- InGaZnO4 (amorphous, quench rate = 3 K/ps), O atom (bonded to 2 In, 1 Ga and 1 Zn; 2.97 Å from the defect) at an O vacancy holding one H (charge -1; as H on metal; the missing O was bonded to 2 In and 1 Ga; nearest metals Ga at 1.7 Å, In at 1.8 Å, In at 2.2 Å, Ga at 3.3 Å and Zn at 3.5 Å): DFT (r2SCAN) (remark: not checked against measurements; a learned potential made the glass; it may ionize in a larger cell; metals trap two of the electrons, and in HSE06 such forms are almost never as stable as charge +1; without the cell's charged background, about 0.2 eV higher per unit of positive charge; with the core hole its sign may differ) O 1s BE shift (initial state only) vs. mean O BE of the defect-free film -0.10 eV, initial-state O 1s core-level shift (CLS) from the same atom's binding energy in the pristine structure -0.17 eV
- a-InGaZnO (In:Ga:Zn = 2:1:2), O atom (of a hydroxyl; neighbours Zn at 1.96 Å (which has 4 O), Zn at 2.28 Å (5 O), In at 2.53 Å (6 O); H at 0.968 Å; 0.97 Å from the defect) at interstitial H (charge -1; as a hydroxyl; nearest metals Zn at 2.5 Å, In at 2.6 Å, Ga at 2.6 Å, Zn at 2.6 Å and Zn at 2.7 Å): DFT (r2SCAN) (remark: not checked against measurements; a learned potential made the glass; it may ionize in a larger cell; metals trap two of the electrons, and in HSE06 such forms are almost never as stable as charge +1; without the cell's charged background, about 0.2 eV higher per unit of positive charge; with the core hole its sign may differ) O 1s BE shift (initial state only) vs. mean O BE of the defect-free film 0.07 eV, initial-state O 1s core-level shift (CLS) from the same atom's binding energy in the pristine structure 0.30 eV
- amorphous Ga-Zn mixed oxide with a molar Ga-to-Zn ratio of 1:1, O atom (bonded to 2 Ga and 2 Zn; to 1 Ga and 2 Zn without the defect; 3.69 Å from the defect) at an O vacancy (charge +2; the missing O was bonded to 1 Ga and 2 Zn; nearest metals Ga at 1.8 Å, Zn at 2.1 Å, Zn at 2.2 Å, Ga at 3.2 Å and Zn at 3.5 Å): DFT (r2SCAN) (remark: not checked against measurements; a learned potential made the glass; without the cell's charged background, about 0.2 eV higher per unit of positive charge; with the core hole its sign may differ) O 1s BE shift (initial state only) vs. mean O BE of the defect-free film 0.00 eV, initial-state O 1s core-level shift (CLS) from the same atom's binding energy in the pristine structure 0.34 eV
- a-InGaZnO (In:Ga:Zn = 1:3:2), O atom (bonded to 1 In and 2 Ga; 3.68 Å from the defect) at an O vacancy (charge +2; the missing O was bonded to 1 In, 1 Ga and 1 Zn; nearest metals In at 2.4 Å, Zn at 2.4 Å, Ga at 3.2 Å, Ga at 3.3 Å and In at 3.4 Å): DFT (r2SCAN) (remark: not checked against measurements; a learned potential made the glass; includes a lasting rearrangement of the glass; without the cell's charged background, about 0.2 eV higher per unit of positive charge; with the core hole its sign may differ) O 1s BE shift (initial state only) vs. mean O BE of the defect-free film 0.61 eV, initial-state O 1s core-level shift (CLS) from the same atom's binding energy in the pristine structure 0.56 eV
- amorphous In-Ga-Zn oxide (In:Ga:Zn = 1:1:2), O atom (bonded to 2 In and 1 Ga; 3.78 Å from the defect) at interstitial H (charge -1; as H on metal; nearest metals In at 1.8 Å, In at 1.9 Å, Zn at 2.2 Å, Zn at 2.9 Å and Zn at 3.2 Å): DFT (r2SCAN) (remark: not checked against measurements; a learned potential made the glass; usually not the lowest form at this charge; includes a lasting rearrangement of the glass; without the cell's charged background, about 0.2 eV higher per unit of positive charge; with the core hole its sign may differ) O 1s BE shift (initial state only) vs. mean O BE of the defect-free film -0.01 eV, initial-state O 1s core-level shift (CLS) from the same atom's binding energy in the pristine structure -0.16 eV
- amorphous In-Ga mixed oxide with a molar In-to-Ga ratio of 1:1, O atom (bonded to 2 In and 1 Ga; 3.10 Å from the defect) at interstitial H (charge -1; as H on metal; nearest metals In at 1.8 Å, Ga at 2.3 Å, Ga at 2.9 Å, In at 3.0 Å and Ga at 3.2 Å): DFT (r2SCAN) (remark: not checked against measurements; a learned potential made the glass; usually not the lowest form at this charge; without the cell's charged background, about 0.2 eV higher per unit of positive charge; with the core hole its sign may differ) O 1s BE shift (initial state only) vs. mean O BE of the defect-free film -0.02 eV, initial-state O 1s core-level shift (CLS) from the same atom's binding energy in the pristine structure -0.13 eV
- a-InGaZnO (In:Ga:Zn = 1:1:4), O atom (bonded to 1 In and 3 Zn; 3.02 Å from the defect) at an O vacancy holding one H (charge +1; as H on metal; the missing O was bonded to 4 Zn; nearest metals Zn at 2.1 Å, Zn at 2.3 Å, Zn at 2.4 Å, Zn at 2.6 Å and Zn at 3.3 Å): DFT (r2SCAN) (remark: not checked against measurements; a learned potential made the glass; includes a lasting rearrangement of the glass; without the cell's charged background, about 0.2 eV higher per unit of positive charge; with the core hole its sign may differ) O 1s BE shift (initial state only) vs. mean O BE of the defect-free film 0.17 eV, initial-state O 1s core-level shift (CLS) from the same atom's binding energy in the pristine structure 0.32 eV
- a-InGaZnO (In:Ga:Zn = 1:3:6), O atom (bonded to 4 Zn; 3.83 Å from the defect) at an O vacancy (charge +2; the missing O was bonded to 1 Ga and 2 Zn; nearest metals Zn at 1.9 Å, Ga at 2.4 Å, Zn at 2.5 Å, Ga at 2.8 Å and Zn at 3.6 Å): DFT (r2SCAN) (remark: not checked against measurements; a learned potential made the glass; without the cell's charged background, about 0.2 eV higher per unit of positive charge; with the core hole its sign may differ) O 1s BE shift (initial state only) vs. mean O BE of the defect-free film 0.34 eV, initial-state O 1s core-level shift (CLS) from the same atom's binding energy in the pristine structure -0.17 eV
- a-InGaZnO (In:Ga:Zn = 4:2:3), O atom (bonded to 1 In and 2 Zn; 3.23 Å from the defect) at an O vacancy holding one H (charge +1; as H on metal; the missing O was bonded to 2 In and 2 Zn; nearest metals Zn at 1.8 Å, Zn at 1.9 Å, In at 2.0 Å, In at 2.6 Å and In at 3.7 Å): DFT (r2SCAN) (remark: not checked against measurements; a learned potential made the glass; without the cell's charged background, about 0.2 eV higher per unit of positive charge; with the core hole its sign may differ) O 1s BE shift (initial state only) vs. mean O BE of the defect-free film -0.45 eV, initial-state O 1s core-level shift (CLS) from the same atom's binding energy in the pristine structure 0.00 eV
- amorphous In-Ga-Zn oxide (In:Ga:Zn = 2:1:1), O atom (bonded to 4 In; 3.63 Å from the defect) at an O vacancy holding one H (charge +1; as H on metal; the missing O was bonded to 1 In and 2 Ga; nearest metals Ga at 1.8 Å, In at 2.0 Å, Ga at 2.7 Å, Zn at 3.2 Å and In at 3.3 Å): DFT (r2SCAN) (remark: not checked against measurements; a learned potential made the glass; without the cell's charged background, about 0.2 eV higher per unit of positive charge; with the core hole its sign may differ) O 1s BE shift (initial state only) vs. mean O BE of the defect-free film 0.11 eV, initial-state O 1s core-level shift (CLS) from the same atom's binding energy in the pristine structure 0.04 eV
- a-InGaZnO (In:Ga:Zn = 1:4:1), O atom (bonded to 2 In and 1 Ga; 3.15 Å from the defect) at an O vacancy (charge 0; the missing O was bonded to 1 In and 2 Ga; nearest metals In at 1.1 Å, Ga at 1.5 Å, Ga at 3.2 Å, Ga at 3.3 Å and Ga at 3.4 Å): DFT (r2SCAN) (remark: not checked against measurements; a learned potential made the glass; includes a lasting rearrangement of the glass; with the core hole its sign may differ) O 1s BE shift (initial state only) vs. mean O BE of the defect-free film 0.17 eV, initial-state O 1s core-level shift (CLS) from the same atom's binding energy in the pristine structure 0.05 eV
- amorphous Ga-Zn mixed oxide with a molar Ga-to-Zn ratio of 5:1, O atom (bonded to 3 Ga; 3.05 Å from the defect) (the higher in shift of 2 such) at an O vacancy holding one H (charge +1; as H on metal; the missing O was bonded to 2 Ga and 2 Zn; nearest metals Ga at 1.9 Å, Zn at 2.0 Å, Zn at 2.3 Å, Ga at 2.4 Å and Ga at 3.2 Å): DFT (r2SCAN) (remark: not checked against measurements; a learned potential made the glass; without the cell's charged background, about 0.2 eV higher per unit of positive charge; with the core hole its sign may differ) O 1s BE shift (initial state only) vs. mean O BE of the defect-free film 0.79 eV, initial-state O 1s core-level shift (CLS) from the same atom's binding energy in the pristine structure 0.31 eV
- amorphous In-Ga-Zn oxide (In:Ga:Zn = 3:1:1), O atom (bonded to 3 In; 2.97 Å from the defect) at an O vacancy (charge +2; the missing O was bonded to 2 In, 1 Ga and 1 Zn; nearest metals Zn at 2.1 Å, In at 2.5 Å, In at 2.5 Å, Ga at 2.7 Å and In at 3.5 Å): DFT (r2SCAN) (remark: not checked against measurements; a learned potential made the glass; includes a lasting rearrangement of the glass; without the cell's charged background, about 0.2 eV higher per unit of positive charge; with the core hole its sign may differ) O 1s BE shift (initial state only) vs. mean O BE of the defect-free film 0.19 eV, initial-state O 1s core-level shift (CLS) from the same atom's binding energy in the pristine structure 0.44 eV
- a-InGaZnO (In:Ga:Zn = 2:2:1), O atom (bonded to 2 In and 1 Ga; 3.99 Å from the defect) at interstitial H (charge -1; as H on metal; nearest metals Zn at 1.6 Å, In at 2.0 Å, In at 3.3 Å, Ga at 3.4 Å and In at 3.6 Å): DFT (r2SCAN) (remark: not checked against measurements; a learned potential made the glass; usually not the lowest form at this charge; includes a lasting rearrangement of the glass; without the cell's charged background, about 0.2 eV higher per unit of positive charge; with the core hole its sign may differ) O 1s BE shift (initial state only) vs. mean O BE of the defect-free film -0.12 eV, initial-state O 1s core-level shift (CLS) from the same atom's binding energy in the pristine structure -0.11 eV
- amorphous In-Ga oxide (In:Ga = 3:1), O atom (bonded to 1 In and 2 Ga; to 2 In and 2 Ga without the defect; 2.62 Å from the defect) at interstitial H (charge +1; as a hydroxyl; nearest metals Ga at 2.4 Å, In at 2.5 Å, Ga at 2.5 Å, In at 2.5 Å and In at 2.6 Å): DFT (r2SCAN) (remark: not checked against measurements; a learned potential made the glass; the structure isn't a minimum in HSE06; without the cell's charged background, about 0.2 eV higher per unit of positive charge; with the core hole its sign may differ) O 1s BE shift (initial state only) vs. mean O BE of the defect-free film 0.50 eV, initial-state O 1s core-level shift (CLS) from the same atom's binding energy in the pristine structure 0.03 eV
- amorphous In2O3 (a-In2O3), O atom (bonded to 4 In; 3.66 Å from the defect) at an O vacancy holding one H (charge +1; as H on metal; the missing O was bonded to 3 In; nearest metals In at 2.3 Å, In at 2.7 Å, In at 2.8 Å, In at 2.8 Å and In at 3.6 Å): DFT (r2SCAN) (remark: not checked against measurements; a learned potential made the glass; without the cell's charged background, about 0.2 eV higher per unit of positive charge; with the core hole its sign may differ) O 1s BE shift (initial state only) vs. mean O BE of the defect-free film 0.16 eV, initial-state O 1s core-level shift (CLS) from the same atom's binding energy in the pristine structure 0.16 eV